Simulation summary

Compound & Symmetry & System & Functional & Remark & E_form [eV/atom] & experiment \\
\hline
MoPtSi & F-43m, cubic & - & GGA-PBEsol & - & 0.1 & - \\
CoAg2Cu5 & P3m1 & - & WC & - & 0.2 & - \\
Co4GeSi3 & R3, rhombohedral & - & GGA-PBEsol & - & -0.6 & - \\
Mn2AlC2 & Cmmm, orthorhombic & - & LDA & doubtful: it includes the strain energy of another functional's geometry & 0.3 & - \\
LiCuS & P-42m & - & GGA-PBEsol & - & -0.7 & - \\
Cu6S3SeTe2 & P3m1 & - & GGA-PBE & - & -0.1 & - \\
PbMgSSe & R3m, rhombohedral & - & PET-OMAD-S (machine-learned potential) & - & -0.8 & - \\
Mn2NiAuSb2 & R3m, rhombohedral & - & PET-OMat-S (machine-learned potential) & - & -0.1 & - \\
Hg2TeS & Ima2, orthorhombic & - & optB88-vdW & doubtful: it includes the strain energy of another functional's geometry & 0.1 & - \\
AsP2 & P21/m & - & PET-OMat-S (machine-learned potential) & doubtful: it includes the strain energy of another functional's geometry & 0.2 & - \\
Ba2SrHf3O9 & P4/mmm, tetragonal & - & LDA & - & -3.8 & - \\
HgBe5Te6 & Cm, monoclinic & - & r²SCAN & - & -0.4 & - \\
ZnMnSSe & R3m, rhombohedral & - & GGA-PBEsol & - & -0.4 & - \\
Mg3AsBi & Cmme, orthorhombic & - & GGA-PBE & - & -0.3 & - \\
Ba2FeNbO6 & P4/mmm, tetragonal & - & GGA-PBE & not the ground state & -2.6 & - \\
HoRu2Sn2 & I4/mmm, tetragonal & - & GGA-PBEsol & - & -0.2 & - \\
ZnCd3S4 & Cm, monoclinic & P1 order with 46% unlike pairs & r²SCAN & - & -0.8 & - \\
CaMg & Imma, orthorhombic & - & MACE-MPA-0 (machine-learned potential) & - & 0.0 & - \\
Cs3CuNiO4 & Cmcm, orthorhombic & - & PBE+U & - & -1.3 & - \\
Fe6Al2SnSi3 & P3m1 & - & GGA-PBEsol & - & -0.3 & - \\
LiMgPtSn & F-43m & - & LDA & - & -0.7 & - \\
LaAgO3 & Pm-3m & - & LAK & doubtful: it includes the strain energy of another functional's geometry & -1.8 & - \\
IrRu3Si4 & Pm, monoclinic & - & r²SCAN & doubtful: it includes the strain energy of another functional's geometry & -0.6 & - \\
MnSiN2 & Pna21 & spins ferromagnetic & vdW-DF-cx & doubtful: it includes the strain energy of another functional's geometry & -0.8 & - \\
HfGeSi2O8 & P3m1, trigonal & - & GGA-PBEsol & - & -2.6 & - \\
TiNb3Ru4 & Cmmm, orthorhombic & - & r2SCAN+rVV10 & doubtful: it includes the strain energy of another functional's geometry & -0.4 & - \\
TlGa3AlAs5 & R3m, rhombohedral & - & BLYP+D3(BJ) & - & -0.3 & - \\
NiAg3 & Pmm2, orthorhombic & - & GGA-PBE & - & 0.2 & - \\
TiW & P3m1, trigonal & - & GGA-PBEsol & - & 0.3 & - \\
Cs5KFe2O5 & Cm, monoclinic & - & PBE+U & - & -1.4 & - \\
sinoite (Si2N2O) & - & - & r²SCAN & doubtful: it includes the strain energy of another functional's geometry & -1.8 & formation enthalpy -887.5 kJ/mol (sinoite, 298.15 K) \\
HfZrSiGe & Pmm2, orthorhombic & - & GGA-PBE & - & -0.5 & - \\